[DFT (LDA)] Co4Zn3Sn (I4/mmm, #139): density of states within about 0.2 eV of the Fermi level = 0.634 states/eV per atom, shear modulus (Hill average) = 87.78 GPa, Young's modulus (Hill average) = 229.9 GPa, elastic constant C11 = 351.2 GPa, elastic constant C12 = 81.64 GPa, elastic constant C13 = 168.6 GPa
[PBEsol+SOC] BaLuCuFeO5 (P4mm, #99) (remark: not the ground state): density of states within about 0.2 eV of the Fermi level = 0.203 states/eV per atom, largest spin moment on one atom = 3.632 μB, largest orbital moment on one atom, in size = 0.026 μB